Simulation summary

With r2SCAN, we obtain for Ag3KF3 [C2/m] a magnetic moment of 0.00 μB/atom.
With r2SCAN, we obtain for Cu3Mg5Sc [C222] a magnetic moment of 0.00 μB/atom.